[HSE] gallium vacancy near the heterointerface of pseudomorphic In0.5Ga0.5As grown on InP(001), distance from interface 1 into In0.5Ga0.5As = 2.3 Å, 4 bonds to As (remark: one site in one model; one charge is only metastable; the defect moves or rebonds away from this site; not converged with the cell's size; this method missed its lab check): thermodynamic charge transition level ε(+1/-2) referenced to the In0.5Ga0.5As valence band maximum = 0.53 eV, conduction band minimum of In0.5Ga0.5As minus the (+1/-2) charge transition level = -0.02 eV, thermodynamic charge transition level ε(+1/-2) referenced to the InP valence band maximum = 0.99 eV, conduction band minimum of InP minus the (+1/-2) charge transition level = 0.33 eV, thermodynamic charge transition level ε(0/-1) referenced to the In0.5Ga0.5As valence band maximum = 0.73 eV, conduction band minimum of In0.5Ga0.5As minus the (0/-1) charge transition level = -0.22 eV
[ωB97X-D3(BJ)] transition state of the gas-phase reaction HfCp2Cl2 + Si(OSiH3)3 → HfCp2Cl + SiCl(OSiH3)3, doublet path; second reactant: a molecular model of an E′ centre, which is a threefold Si with an unpaired electron; surface modeled: silica: α minus β electron population on the first reactant's atoms = 0.47
[r²SCAN] monoclinic (P21/c) Hf0.5Zr0.5O2 with La on 12.5% of cation sites and F on 6.25% of anion sites, zero stress, one Hf14Zr14La4O60F4 special quasirandom structure (SQS): mean static relative permittivity at constant strain = 20.2, minimum principal value of the static relative permittivity tensor at fixed strain = 17.9, intermediate principal static dielectric constant (strain-clamped) = 20.0, largest eigenvalue of the static dielectric tensor at fixed strain = 22.8
[GGA-PBEsol] bare AlN(10-10), band of the antisymmetric Al-N stretch of N bonded to three Al and Hf (the 3rd highest in wavenumber of 3 such; one mode per cell) at the reacting site after the step Hf(NMe2)4 → Hf(NMe2)3* + NMe2*, 0.9 nm² cell (remark: not checked against measurements; the product may have lower forms): infrared band strength per cell for out-of-plane polarisation = 0.6 km/mol
[GGA-PBEsol] Zn/Ta co-substituted anatase TiO2 with 4 Zn and 8 Ta on the Ti sublattice per 12 f.u., lowest-energy configuration found, zero stress (remark: the same calculation in r2SCAN+rVV10 missed its lab check; these methods wrongly put other TiO2 phases below rutile): total energy with respect to the rutile phase = 65.2 meV per formula unit
[r2SCAN+rVV10] Ga+V co-substituted HfO2 with the tetragonal P42/nmc structure (cation-site fractions: 9.38% Ga, 9.38% V), zero stress, one Hf26Ga3V3O64 special quasirandom structure (SQS) (remark: the tetragonal cell is distorted, and is tetragonal only on average): effective coordination number (ECN) of Ga = 4.0, average bond length of Ga = 1.875 Å, effective coordination number (ECN) of Hf = 6.3, average bond length of Hf = 2.113 Å, effective coordination number (ECN) of V = 4.6, average bond length of V = 1.798 Å
[RPBE//rev-vdW-DF2] reaction Rh(acac)(cod)(g) → Rh(s) + Hacac(g) + 4 C2H2(g) + 3/2 H2(g), Hacac: acetylacetone (enol), acac: acetylacetonate, cod: 1,5-cyclooctadiene (remark: this method missed its lab check, putting depositions too far uphill): electronic energy change of the reaction, ΔE = 8.59 eV, reaction free energy ΔG(T = 200 °C, pi = 1 bar for each gas) = 3.44 eV, reaction free energy ΔG(T = 300 °C, pi = 1 bar for each gas) = 2.52 eV, reaction free energy ΔG(T = 400 °C, pi = 1 bar for each gas) = 1.60 eV
[r²SCAN] fluorine-doped anatase TiO2 (I41/amd), 3.12% O-site substitution, 1.8×10²¹ cm⁻³, periodic neutral impurities, r2SCAN lattice of the undoped host, spin-orbit coupling neglected (remark: not checked against measurements): free-electron count per dopant = 1
[rev-vdW-DF2] α-cristobalite SiO2(101) with 4.9 single silanols per nm², band of the Si-H stretch of SiH2 bonded to N and O (2 modes per cell) at the reacting site after the step O-SiMe3* + SiH2(NEt2)2 → O-SiH2(NEt2)* + SiMe3(NEt2) (earlier: SiMe3(NMe2) binds at O-H and loses NMe2 as HNMe2), 1.6 nm² cell (remark: such values missed their lab check in r2SCAN+rVV10; the product may have lower forms): intensity-weighted centroid of the harmonic frequencies = 2156 cm-1
[r2SCAN+rVV10] rock salt AlN with Si on 4.17% of the cation sites and C on 4.17% of the anion sites, stress-free, one quasi-random Al46Si2C2N46 cell: volume per cation site = 16.44 Å^3
[binary-encounter-Bethe (BEB) theory on Hartree-Fock orbitals with an ωB97M-V threshold] gaseous Co(O2CH), name: (formato)cobalt (remark: not checked against measurements): total electron impact ionisation cross-section at 8 eV = 0.00328 Å², total electron impact ionisation cross-section at 10 eV = 0.0675 Å², total electron impact ionisation cross-section at 12 eV = 0.223 Å², total electron impact ionisation cross-section at 15 eV = 0.900 Å²
[r2SCAN ΔSCF on r2SCAN+rVV10 geometries] (10-10)-oriented GaN whose outermost Ga atoms each carry one NH2 and whose outermost N atoms each carry one H, surface N atom (bonded to 3 Ga, and to Ga of the adsorbate; 1.7 Å below the adsorbate-free surface's top heavy atom) beside the adsorbed product of the step N-H* + GaMe3 → N-GaMe2* + CH4, at a coverage of 1.01/nm² (remark: its lab check passed, but had no case like this; the product may have lower forms): N 1s core ionization energy (relative to the vacuum level of the surface with no adsorbate, calibrated using one experimental peak) = 401.09 eV, ΔEB(N 1s) relative to the substrate line = 0.02 eV, N 1s BE shift from the substrate line (initial-state part only) = -0.03 eV, relaxation contribution to the N 1s chemical shift with respect to the substrate peak = 0.05 eV
[r2SCAN with semicore states] amorphous mixed oxide of indium, gallium and zinc in the atomic proportions 2:3:1, O atom (bonded to 2 In and 1 Ga at 1.81 to 2.18 Å), quenched, defect-free, sample ID 4 (remark: such values missed their lab check; a learned potential made the glass): ¹⁷O quadrupole coupling C_Q (eQV_zz/h) = 5.20 MHz
[HISS] N_O defect near the interface between amorphous SiO2 and the amorphous InGaZnO4 beneath it, interface 1, depth 0.3 Å into a-SiO2, CN(In) = 1, CN(Si) = 1, CN(Zn) = 1 (remark: one site in one model; a metastable level in HSE06; a nearby site is lower; a lower state of another sort isn't counted; includes a wider rearrangement of the stack; not converged with the cell's size; an unsure charge correction; its depth differs with its charge; the same calculation in HSE06 missed its lab check): defect level (+5/+4) above EV of a-InGaZnO4 = 2.64 eV, defect level (+4/+3) above EV of a-InGaZnO4 = 1.90 eV
[TASK on r2SCAN geometries] InAlP2 (P-4m2) with C on 1.56% of the P sites (3.4×10²⁰ cm⁻³), ordered alloy, periodic array of neutral dopants, at the undoped r2SCAN lattice, no spin-orbit coupling (remark: not checked against measurements): number of free holes contributed by each dopant atom = 1
[PBEsol ΔSCF on r2SCAN+rVV10 geometries] Si(100)(2×1) with 0.5 ML NH2 and 0.5 ML H paired on each dimer, with NH2 confined to one side of the row, C atom (bonded to 3 H and C; one of 3 alike) of intact adsorbed AlEt3, at a coverage of 0.85/nm² (remark: its lab check passed, but had no case like this): C 1s core ionization energy (relative to the vacuum level of the surface with no adsorbate, calibrated using one experimental peak) = 288.53 eV
[PBEsol ΔSCF on r2SCAN+rVV10 geometries] Ru(0001), with a full layer of H in fcc hollows, C atom (in a molecule with no bond to the surface; bonded to 3 H and Al; one of 2 alike) of intact adsorbed AlMe2(OiPr), coverage 0.99 per nm² (remark: its lab check passed, but had no case like this; at best metastable, as a reacted form is lower): binding energy of the C 1s photoemission line (zero at the Fermi level, calibrated using one measured line) = 283.00 eV
[LAK on r2SCAN geometries] amorphous mixed oxide of indium, gallium and zinc in the atomic proportions 2:1:3, O atom (bonded to 2 In and 2 Zn; 3.33 Å from the defect) at interstitial H (charge +1; as a hydroxyl; nearest metals Ga at 2.4 Å, In at 2.5 Å, Zn at 2.6 Å, Zn at 2.7 Å and In at 3.2 Å) (remark: such values missed their lab check; a learned potential made the glass; includes a lasting rearrangement of the glass): ¹⁷O quadrupole coupling C_Q (eQV_zz/h) = 1.39 MHz
[transition-state theory on r2SCAN+rVV10] single Co atom adsorbed on a pseudomorphic Ag bilayer on Mo(110) (remark: not checked against measurements; a lower site may have been missed; a lower route may have been missed; the added element's arrangement is assumed): rate constant k_hop(25 °C) per path, second easiest direction = 700000 s⁻¹, rate constant k_hop(100 °C) per path, second easiest direction = 1.5e+07 s⁻¹, rate constant k_hop(250 °C) per path, second easiest direction = 5.1e+08 s⁻¹, rate constant k_hop(400 °C) per path, second easiest direction = 3.6e+09 s⁻¹
[HSE06 ΔSCF on r2SCAN+rVV10 geometries] hexagonal La2O3 with a bare (0001) surface, O atom (bonded to C, and to 3 La of the surface) of intact adsorbed Mo(CO)6, at a coverage of 0.83/nm² (remark: not checked against measurements; a bond of the surface opens; a little less sure, as it converged slowly): shift in O 1s binding energy from O bonded to C in gaseous hexacarbonylmolybdenum = -4.18 eV
[PBE0-D3(BJ)//ωB97X-D3(BJ)] the gas-phase abstraction Pt(CH3)2(cod) + Br → Pt(cyclo[CH2CH2CHCHCH2CHCHCH])(CH3)2 + HBr, cod: 1,5-cyclooctadiene (remark: the same calculation in ωB97M-V missed its lab check on activation energies; the saddle lies below the separated products): Δ‡H at 298 K (doublet PES, referenced to separated reactants) = -25.1 kJ/mol
[rev-vdW-DF2 on r2SCAN+rVV10 geometries] non-crystalline SiOCN with 11 atom % H (represented by Si40O40N18C10H14), reaction Si-O + CH3OH → Si-OCH3 + H-O of one molecule with one Si-O bond, avg. over 3 typical bond sites (remark: barely checked against measurements; the glass is a bond-switching model; probably about 0.2 eV too low, to judge by coupled cluster on molecules; at some sites the attacked bond doesn't fully break; at some sites a higher saddle may lie on the way): TS energy (relative to the isolated molecule and bare glass) = 2.20 eV, energy barrier relative to the most stable pre-reaction complex at the bond = 2.72 eV
[LAK on r2SCAN geometries] amorphous mixed oxide of indium, gallium and zinc in the atomic proportions 2:1:1, O atom (bonded to 1 In and 3 Zn at 1.89 to 2.25 Å), quenched, defect-free, sample ID 8 (remark: such values missed their lab check; a learned potential made the glass): ¹⁷O quadrupole coupling C_Q (eQV_zz/h) = 1.33 MHz
[r2SCAN+rVV10//rev-vdW-DF2] SiCl3 adsorbed on Si-terminated Mo3Si(110) with 5.9 × 10¹⁴ atoms/cm² of predeposited Si, in-plane cell area 1.35 nm² (remark: the same calculation in rev-vdW-DF2 missed its lab check on clean surfaces): formation energy (gas-phase references: HCl, SiH4, H2) = -2.97 eV, E_ads − E_ads(clean surface), positive if weaker = 0.78 eV